{"formula": "C1 Ge1 Si1", "sg": "Imm2", "xc": "WC", "density of states within about 0.2 eV of the Fermi energy [states/eV per atom]": 0.109}
{"formula": "C1 N4 Nb4 Ta1", "sg": "P-6m2", "xc": "rev-vdW-DF2", "cell volume per atom [Å³ per atom]": 11}
{"formula": "Ba1 Ni2 Si2 Sr1", "sg": "P4mm", "xc": "r²SCAN", "cell volume per atom [Å³ per atom]": 25}
{"formula": "Ba3 Ca1 Fe2 O9", "sg": "P-3m1", "xc": "PBEsol", "cell volume per atom [Å³ per atom]": 13}
{"formula": "Al3InSi2S2", "sg": "C2", "xc": "r²SCAN", "CBM effective mass [m_0]": 0.42}
{"formula": "AlRh6Si4", "sg": "P-6m2", "xc": "PET-MAD-S 1.6 (machine-learned potential)", "remark": "without LO-TO splitting", "maximum zone-center phonon frequency (no LO-TO splitting) [cm^-1]": 446}
{"formula": "CrAuSe4", "sg": "P2/m", "xc": "GAM", "ΔH_f [eV per atom]": -0.1}
{"formula": "GeNb3C3Sn", "sg": "Pmm2", "case": "+1.5% biaxial strain in the (001) plane", "xc": "r2SCAN+SOC", "density of states within about 0.2 eV of the Fermi energy [states/eV per atom]": 0.466}
{"formula": "Al1 As1 Ga3 Sb3", "sg": "Pmm2", "xc": "PET-OMAD-S (machine-learned potential)", "lowest ω_opt(Γ) (< 0 if imaginary) [cm^-1]": 50.19}
{"formula": "chalcopyrite ZnSnP2", "sg": "I-42d", "case": "-1.5% uniaxial strain along [110]", "xc": "r²SCAN", "mean transverse strain ε_trans [%]": 0.354}
{"formula": "Al1 Fe2 Zr2", "sg": "Immm", "case": "-1.5% uniaxial strain along [100]", "xc": "EAM (force field)", "energy relative to the unstrained structure [meV/atom]": 0.924, "stress along the uniaxial loading direction (positive for tension) [GPa]": -1.129}
{"formula": "Cd1 S2 Sn1", "sg": "P3m1", "xc": "LDA", "remark": "without LO-TO splitting", "maximum zone-center phonon frequency (no LO-TO splitting) [cm^-1]": 303}